When the initial uptake of (cyclopentadienyl)tris(dimethylamido)hafnium with no inhibitor on bare copper (111) vs. F-terminated amorphous HfO2 (6.7 F per nm²) (precursor at 10 Pa) is calculated with transition-state theory on optB88-vdW//r²SCAN+rVV10 (no better than guessing on published processes) (remark: r2SCAN+rVV10 missed its lab check on sticking probabilities; first steps on ideal surfaces, not a film's selectivity; one patch of a glass that a learned potential made; the slab has a lower form; this approach missed its lab check on selectivity; uptake on Cu(111) may be too high; uptake on fluorinated HfO2 may be too high), the log10 of the uptake rate on Cu(111) over that on fluorinated HfO2 (150 °C) is -0.1 and the log10 of the uptake rate on Cu(111) over that on fluorinated HfO2 (250 °C) is -0.7.